We ran HSE06 on B on Si's site next to N on Si's site in diamond cubic Si in Fd-3m (net spin 0 μB at charge 0 and 1 μB at charge -1) (remark: such values missed their lab check) and found that its lattice relaxation energy in charge state 0, starting from the relaxed structure of charge state -1 is 0.08 eV, its Huang–Rhys S of the final charge state 0 after a vertical transition at the geometry of charge state -1 is 2.3, its accepting-mode phonon energy ħΩ for charge state 0, along the 0/-1 configuration coordinate is 35 meV, its lattice relaxation energy in charge state -1, starting from the relaxed structure of charge state 0 is 0.07 eV, its Huang–Rhys S of the final charge state -1 after a vertical transition at the geometry of charge state 0 is 2.1 and its accepting-mode phonon energy ħΩ for charge state -1, along the 0/-1 configuration coordinate is 32 meV. We ran HSE06 on S on C's site next to a vacancy of Si in 4H-SiC in P63mc (on the hexagonal site of C and the quasi-cubic site of Si, net spin 2 μB at charge 0 and 1 μB at charge -1) (remark: the spin is unsure; such values missed their lab check) and found that its lattice relaxation energy in charge state 0, starting from the relaxed structure of charge state -1 is 0.34 eV, its Huang–Rhys S of the final charge state 0 after a vertical transition at the geometry of charge state -1 is 4.9, its accepting-mode phonon energy ħΩ for charge state 0, along the 0/-1 configuration coordinate is 60 meV, its lattice relaxation energy in charge state -1, starting from the relaxed structure of charge state 0 is 0.34 eV, its Huang–Rhys S of the final charge state -1 after a vertical transition at the geometry of charge state 0 is 4.7 and its accepting-mode phonon energy ħΩ for charge state -1, along the 0/-1 configuration coordinate is 63 meV. We ran r2SCAN on P on Si's site next to interstitial O in beta-Si3N4 in P63/m (net spin 0 μB at charge +1 and 1 μB at charge 0, in a metastable form at charge 0) (remark: the pair isn't bound at some charges; such values missed their lab check) and found that its lattice relaxation energy in charge state +1, starting from the relaxed structure of charge state 0 is 1.82 eV, its Huang–Rhys S of the final charge state +1 after a vertical transition at the geometry of charge state 0 is 30, its accepting-mode phonon energy ħΩ for charge state +1, along the +1/0 configuration coordinate is 58 meV, its lattice relaxation energy in charge state 0, starting from the relaxed structure of charge state +1 is 1.30 eV, its Huang–Rhys S of the final charge state 0 after a vertical transition at the geometry of charge state +1 is 21 and its accepting-mode phonon energy ħΩ for charge state 0, along the +1/0 configuration coordinate is 57 meV. When a Zr self-interstitial (Zrᵢ) in monoclinic ZrO₂ (spin-polarized, total moment 0 μB at charge state 0 and 1 μB at charge state -1, not the lowest-energy structure but a metastable one at charge state 0) is calculated with HISS (remark: a lower electronic state was found; from an extrapolated curve; such values missed their lab check), the lattice relaxation energy in charge state -1, starting from the relaxed structure of charge state 0 is 0.85 eV. When Au on the Ga site (AuGa) in beta-Ga₂O₃ (6-coordinate Ga site, mean Ga–O bond length 2.00 Å, spin-only moments 1 μB (charge +1) and 0 μB (charge 0)) is calculated with DD-r2SCAN (remark: such values missed their lab check), the lattice relaxation energy in charge state +1, starting from the relaxed structure of charge state 0 is 1.15 eV, the Huang–Rhys S of the final charge state +1 after a vertical transition at the geometry of charge state 0 is 25, the accepting-mode phonon energy ħΩ for charge state +1, along the +1/0 configuration coordinate is 39 meV, the lattice relaxation energy in charge state 0, starting from the relaxed structure of charge state +1 is 1.29 eV, the Huang–Rhys S of the final charge state 0 after a vertical transition at the geometry of charge state +1 is 32 and the accepting-mode phonon energy ħΩ for charge state 0, along the +1/0 configuration coordinate is 35 meV. We ran r2SCAN on the Al–vacancy complex (AlHf–VO) in monoclinic HfO₂ in P2₁/c (4-coordinate O site, mean O–Hf bond length 2.20 Å, spin-only moments 0 μB (charge -1) and 1 μB (charge -2)) (remark: the pair isn't bound at some charges; one charge would lose its carrier to a band; such values missed their lab check) and found that its lattice relaxation energy in charge state -1, starting from the relaxed structure of charge state -2 is 0.77 eV, its Huang–Rhys S of the final charge state -1 after a vertical transition at the geometry of charge state -2 is 20, its accepting-mode phonon energy ħΩ for charge state -1, along the -1/-2 configuration coordinate is 29 meV and its accepting-mode phonon energy ħΩ for charge state -2, along the -1/-2 configuration coordinate is 26 meV. We ran r2SCAN on interstitial Mo (Moᵢ) in corundum (Al₂O₃) (μ_tot(q = +5) = 1 μB, μ_tot(q = +4) = 2 μB) (remark: the same atoms are lower as another defect; an unsure charge correction; one charge would lose its carrier to a band; such values missed their lab check) and found that its lattice relaxation energy in charge state +5, starting from the relaxed structure of charge state +4 is 0.96 eV, its Huang–Rhys S of the final charge state +5 after a vertical transition at the geometry of charge state +4 is 11, its accepting-mode phonon energy ħΩ for charge state +5, along the +5/+4 configuration coordinate is 75 meV, its lattice relaxation energy in charge state +4, starting from the relaxed structure of charge state +5 is 1.03 eV, its Huang–Rhys S of the final charge state +4 after a vertical transition at the geometry of charge state +5 is 12 and its accepting-mode phonon energy ħΩ for charge state +4, along the +5/+4 configuration coordinate is 77 meV.